crystal; space group; method; result
Y2AgAu3Zn4; P-4m2; r2SCAN; states at the Fermi level 0.46 per eV per atom
Hf2PdGa; Amm2; r2SCAN; "states at the Fermi level per eV per atom of its element (Hf 5d) 1.13; states at the Fermi level per eV per atom of its element (Pd 4d) 0.32; states at the Fermi level per eV per atom of its element (Ga 4s) 0.021; states at the Fermi level per eV per atom of its element (Ga 4p) 0.26"
SrCu4Sn; F-43m; r2SCAN; "energy above hull 172 meV/atom; cohesive energy 3.53 eV/atom; density 7.69 g/cm³; formation energy with spin-orbit coupling -0.092 eV/atom"
MgIn12Bi6; R-3m; r2SCAN+rVV10; "wavelength (dip in reflectance) 390 nm; reflectance (dip in reflectance) 73 %"
half-Heusler TiIrSb; F-43m; r2SCAN; "nearest neighbours (Ir–Sb) 2.66 Å; nearest neighbours (Ti–Ir) 2.66 Å"
TiIrZn; Cmcm; r2SCAN; "interband ε2 (3 eV) 20; interband ε2 (5 eV) 11"
Ag2IrF6; C2/m; r2SCAN; "gap slope with pressure -39.4 meV/GPa; calculated gap slope with log volume 2.27 eV; calculated least direct gap slope with log volume 1.96 eV; log moment slope with log volume 0.08; hydrostatic bulk modulus 57.7 GPa"
CsBaRhF6; F-43m; r2SCAN; formation energy -2.91 eV per atom
EuAl2Te4; P4/nbm; r2SCAN+rVV10 shifted to the HSE06 gap; "calculated onset above band gap 0.60 eV; onset of direct absorption at 10 per μm 4.56 eV; direct absorption at 589 nm 0.32 per μm; efficiency of an ideal solar cell 0.5 μm thick by direct absorption 13.2 %"
Sr2CmRuO6; P21/c; r2SCAN; "site moments (Cm) 6.17 μB; site moments (Ru) -1.54 μB"
Ni21Sb2P6; Fm-3m; r2SCAN; "mean Bader charge (Ni) 0.08 e; mean Bader charge (Sb) 0.36 e; mean Bader charge (P) -0.41 e"
Bi2PdO4; P4/ncc; HSE06; calculated band gap 1.46 eV
Sr2CaCl6; P42/mnm; r2SCAN+rVV10; "energy above hull 60 meV/atom; cohesive energy 4.38 eV/atom; density 2.53 g/cm³"
MgP; P42/mnm; r2SCAN; "electron density of states mass 0.81 m_e; effective density of conduction states at 300 K 1.8e+19 per cm³; distance to the next conduction band 1.24 eV; hole mass 0.48 m_e; hole density of states mass 2.5 m_e; effective density of valence states at 300 K 9.7e+19 per cm³"
RbAg2PO4; I-42m; r2SCAN shifted to the HSE06 gap; "refractive index at 589 nm (across c) 1.82; refractive index at 589 nm (along c) 1.81"
CsTl(BH4)2; R-3m; r2SCAN; distance to the next valence band 0.61 eV
TlInBr4; P2/c; r2SCAN+rVV10; calculated least direct gap with spin-orbit coupling 3.19 eV
SbN2Se2; C2/m; r2SCAN+rVV10; states at the Fermi level 0.47 per eV per atom
Au7Sb; C2/m; r2SCAN; "interband ε2 (3 eV) 9.6; interband ε2 (5 eV) 5.5"
AlSnIrO6; P-31c; r2SCAN shifted to the HSE06 gap; "onset of direct absorption at 10 per μm 1.00 eV; direct absorption at 589 nm 24 per μm; efficiency of an ideal solar cell 0.5 μm thick by direct absorption 31.0 %"
Zr2Ir; Pnma; r2SCAN; "absorption of a small sphere in water (400 to 700 nm) 13 μm²/μm³; absorption of a small sphere in water (700 to 1350 nm) 4.8 μm²/μm³"
NbP4O12; C2/c; r2SCAN; "shear modulus 30.8 GPa; Young's modulus 69.7 GPa; Poisson ratio 0.13; density 3.02 g/cm³; hydrostatic bulk modulus 27.0 GPa; universal anisotropy index 2.6"
La6Ir4Pd; I-42m; r2SCAN; "states at the Fermi level per eV per atom of its element (La 5d) 0.60; states at the Fermi level per eV per atom of its element (La 4f) 0.057; states at the Fermi level per eV per atom of its element (Ir 5d) 0.18; states at the Fermi level per eV per atom of its element (Pd 4d) 0.11"
AgPbBiCl6; P-31c; r2SCAN+rVV10 shifted to the HSE06 gap; "onset of direct absorption at 1 per μm 3.76 eV; calculated onset above band gap 0.06 eV; onset of direct absorption at 10 per μm 3.85 eV; direct absorption at 589 nm 0.00 per μm; efficiency of an ideal solar cell 0.5 μm thick by direct absorption 0.4 %"